Simulation summary

[DFT (r2SCAN)] elemental ruthenium (Ru) (P63/mmc): volume = 14 Å³ per atom